{"formula": "SnWO5", "sg": "Cm", "xc": "DFT (PBEsol)", "E_form [eV/atom]": -1.9}
{"formula": "PtSeTe", "sg": "P3m1, no. 156", "case": "sulfur atom occupying a selenium lattice site, 1 of 9 replaced", "xc": "PBE+D3(BJ)", "remark": "doubtful", "electronic density of states near the Fermi level (within about 0.4 eV) [states/eV per atom]": 0.328}
{"formula": "NaAg2", "sg": "Fd-3m, no. 227", "case": "neutral interstitial hydrogen atom, silver-rich, 24 atoms/cell", "xc": "DFT (PBE)", "formation enthalpy [eV]": 0.5}
{"formula": "ordered Hf0.5Ti0.5Si", "case": "(100) slab, ca. 7 Å thick, in the ordered crystal's own setting", "xc": "DFT (LDA)", "electronic density of states near the Fermi level (within about 0.2 eV) [states/eV per atom]": 0.624}
{"formula": "Li2SbNbO6", "sg": "R-3", "case": "neutral Nb-on-Sb antisite, 40-atom cell, from the pure elements", "xc": "DFT (PBEsol)", "remark": "doubtful", "formation enthalpy [eV]": -4.6}
{"formula": "InGa2Al2P5", "sg": "R3m", "xc": "PET-OMat-S+D3(BJ) (machine-learned potential)", "compression modulus [GPa]": 79}
{"formula": "GaAlO3", "sg": "R-3", "case": "(0001) surface, 4.5 Å film", "xc": "WC", "remark": "doubtful: it includes the strain energy of another functional's geometry", "surface formation energy [J/m2]": 1.4}
{"formula": "B2AsN", "sg": "P-4m2, no. 115", "xc": "DFT (PBEsol)", "compression modulus [GPa]": 206}